DFT results

Q: What does DFT-PBE give for Ba2ZrSnO6 (Fm-3m)?
A: The volume is 14.9 Å³/atom.

Q: What does DFT-r2SCAN give for tetragonal In2CaSi2 (P4mm) ((001)-plane biaxial strain: +1%)?
A: The volume is 28.3 Å³/atom.

Task: estimate the DFT-PBEsol result for Li4Ti2SnSiO10 (P-4m2).
Answer: volume 11.0 Å³/atom

Q: What does SevenNet-0 (machine-learned potential) give for monoclinic NiCo2HfSi4 (Pm)?
A: The volume is 13.3 Å³/atom.